First-principles data

Within DFT (LDA), Cd substituting for Sc in UScS3 (Cmcm) (1 in 6) is found to have a density of states within about 0.4 eV of the Fermi level of 1.423 states/eV per atom, a spin polarisation near the Fermi level of 80.28 %, a net spin moment of the cell of 14.29 μB and a largest spin moment on one atom of 2.006 μB.
The (1 0 1) surface of tetragonal Ir3Si (I4/mcm) (6.6 Å film) was studied in DFT (PBEsol), where its density of states within about 0.2 eV of the Fermi level equals 0.871 states/eV per atom.